With HSE, we obtain for the O-O pair (Oᵢ–Oᵢ) in o-HfO₂ in Pca2₁ (charge -1, spin 1/2, about C1 symmetry, nucleus: Hf with 7 O at 2.05 to 2.24 Å, 2.05 Å from the atom with the most spin) (remark: this charge is never the stable one; the electron may be partly the host's own; the isotropic part lacks core polarization) a ¹⁷⁷Hf isotropic hyperfine parameter a_iso of -12.6 MHz and a dipolar ¹⁷⁷Hf hyperfine coupling constant T (A∥ = a_iso + 2T) of -0.45 MHz.